1. C16H6O8Pb2 (C2/m), electrons: HSE06 + SOC Seebeck coefficient at 900 K (doping 1e+18 per cm³) -674 μV/K, Seebeck coefficient at 900 K (doping 1e+19 per cm³) -476 μV/K, Seebeck coefficient at 900 K (doping 1e+20 per cm³) -280 μV/K, Seebeck coefficient at 900 K (doping 1e+21 per cm³) -108 μV/K
2. CdGaAsS (R3m), holes: r2SCAN + SOC (remark: The undoped crystal's own electrons and holes change the coefficient by 10 μV/K or more up to 10¹⁸ per cm³ at 900 K, and the second set's often at heavier doping and lower temperature too. Those values hang on the gap, and on giving electrons and holes the same relaxation time. r2SCAN usually makes a gap too narrow. HSE06 gives these bands a gap of 1.30 eV) Seebeck coefficient at 900 K (doping 1e+18 per cm³) 596 μV/K, Seebeck coefficient at 900 K (doping 1e+19 per cm³) 417 μV/K, Seebeck coefficient at 900 K (doping 1e+20 per cm³) 238 μV/K, Seebeck coefficient at 900 K (doping 1e+21 per cm³) 97 μV/K
3. Na2O (Fm-3m), electrons: r2SCAN + SOC Seebeck coefficient at 900 K (doping 1e+18 per cm³) -510 μV/K, Seebeck coefficient at 900 K (doping 1e+19 per cm³) -314 μV/K, Seebeck coefficient at 900 K (doping 1e+20 per cm³) -137 μV/K
4. LaBS$_3$ (Pna2$_1$), positive charge carriers (holes): HSE06 + SOC Seebeck coefficient at 900 K (doping 1e+18 per cm³) 817 μV/K, Seebeck coefficient at 900 K (doping 1e+19 per cm³) 619 μV/K, Seebeck coefficient at 900 K (doping 1e+20 per cm³) 420 μV/K, Seebeck coefficient at 900 K (doping 1e+21 per cm³) 221 μV/K
5. pyrochlore Ca$_2$Sb$_2$O$_7$, n-type carriers: r2SCAN + SOC (remark: The undoped crystal's own electrons and holes change the coefficient by 10 μV/K or more up to 10¹⁸ per cm³ at 600 K and up to 10¹⁹ at 900 K, and the second set's often at heavier doping and lower temperature too. Those values hang on the gap, and on giving electrons and holes the same relaxation time. r2SCAN usually makes a gap too narrow. HSE06 gives these bands a gap of 1.44 eV) Seebeck coefficient at 900 K (doping 1e+18 per cm³) -272 μV/K, Seebeck coefficient at 900 K (doping 1e+19 per cm³) -256 μV/K, Seebeck coefficient at 900 K (doping 1e+20 per cm³) -119 μV/K
6. RhAuS$_2$ (R$\bar{3}$m), n-type carriers: r2SCAN + SOC (remark: The undoped crystal's own electrons and holes change the coefficient by 10 μV/K or more up to 10¹⁹ per cm³ at 900 K, and the second set's often at heavier doping and lower temperature too. Those values hang on the gap, and on giving electrons and holes the same relaxation time. r2SCAN usually makes a gap too narrow. HSE06 gives these bands a gap of 1.53 eV) Seebeck coefficient at 900 K (doping 1e+18 per cm³) -398 μV/K, Seebeck coefficient at 900 K (doping 1e+19 per cm³) -468 μV/K, Seebeck coefficient at 900 K (doping 1e+20 per cm³) -288 μV/K, Seebeck coefficient at 900 K (doping 1e+21 per cm³) -124 μV/K
7. α-AlAsO$_4$, n-type carriers: HSE06 + SOC Seebeck coefficient at 900 K (doping 1e+18 per cm³) -545 μV/K, Seebeck coefficient at 900 K (doping 1e+19 per cm³) -348 μV/K, Seebeck coefficient at 900 K (doping 1e+20 per cm³) -165 μV/K
8. GaScO$_3$ (P6$_3$cm), positive charge carriers (holes): r2SCAN + SOC Seebeck coefficient at 900 K (doping 1e+18 per cm³) 867 μV/K, Seebeck coefficient at 900 K (doping 1e+19 per cm³) 669 μV/K, Seebeck coefficient at 900 K (doping 1e+20 per cm³) 470 μV/K, Seebeck coefficient at 900 K (doping 1e+21 per cm³) 272 μV/K
9. MoWSe$_3$S (P$\bar{6}$m2), positive charge carriers (holes): HSE06 + SOC Seebeck coefficient at 900 K (doping 1e+18 per cm³) 334 μV/K, Seebeck coefficient at 900 K (doping 1e+19 per cm³) 369 μV/K, Seebeck coefficient at 900 K (doping 1e+20 per cm³) 200 μV/K, Seebeck coefficient at 900 K (doping 1e+21 per cm³) 97 μV/K
10. Bi$_2$OSe$_2$ (P4/nmm), n-type carriers: HSE06 + SOC Seebeck coefficient at 900 K (doping 1e+18 per cm³) -124 μV/K, Seebeck coefficient at 900 K (doping 1e+19 per cm³) -259 μV/K, Seebeck coefficient at 900 K (doping 1e+20 per cm³) -160 μV/K, Seebeck coefficient at 900 K (doping 1e+21 per cm³) -70 μV/K
11. SnInAuS$_3$ (Cmcm), n-type carriers: HSE06 + SOC Seebeck coefficient at 900 K (doping 1e+18 per cm³) -676 μV/K, Seebeck coefficient at 900 K (doping 1e+19 per cm³) -482 μV/K, Seebeck coefficient at 900 K (doping 1e+20 per cm³) -287 μV/K, Seebeck coefficient at 900 K (doping 1e+21 per cm³) -117 μV/K
12. monoclinic CaTi(PO4)2 (C2/m, monoclinic), CB electrons: HSE06 + SOC Seebeck coefficient at 900 K (doping 1e+18 per cm³) -801 μV/K, Seebeck coefficient at 900 K (doping 1e+19 per cm³) -602 μV/K, Seebeck coefficient at 900 K (doping 1e+20 per cm³) -404 μV/K, Seebeck coefficient at 900 K (doping 1e+21 per cm³) -202 μV/K
13. NaBa3TaO6 (R-3c), holes: HSE06 + SOC (remark: The holes are so heavy that they may hop rather than move in bands, which the calculation assumes) Seebeck coefficient at 900 K (doping 1e+18 per cm³) 856 μV/K, Seebeck coefficient at 900 K (doping 1e+19 per cm³) 658 μV/K, Seebeck coefficient at 900 K (doping 1e+20 per cm³) 460 μV/K, Seebeck coefficient at 900 K (doping 1e+21 per cm³) 262 μV/K
14. Zn$_4$P$_6$ON$_{12}$ (I$\bar{4}$3m), n-type carriers: HSE06 + SOC Seebeck coefficient at 900 K (doping 1e+18 per cm³) -700 μV/K, Seebeck coefficient at 900 K (doping 1e+19 per cm³) -502 μV/K, Seebeck coefficient at 900 K (doping 1e+20 per cm³) -304 μV/K, Seebeck coefficient at 900 K (doping 1e+21 per cm³) -108 μV/K
15. Sn$_3$S$_4$ (R$\bar{3}$m), n-type carriers: HSE06 + SOC Seebeck coefficient at 900 K (doping 1e+18 per cm³) 7 μV/K, Seebeck coefficient at 900 K (doping 1e+19 per cm³) 7 μV/K, Seebeck coefficient at 900 K (doping 1e+20 per cm³) 6 μV/K, Seebeck coefficient at 900 K (doping 1e+21 per cm³) -5 μV/K
16. K3(B12H12)Br (R-3m), electrons: r2SCAN + SOC Seebeck coefficient at 900 K (doping 1e+18 per cm³) -535 μV/K, Seebeck coefficient at 900 K (doping 1e+19 per cm³) -339 μV/K, Seebeck coefficient at 900 K (doping 1e+20 per cm³) -159 μV/K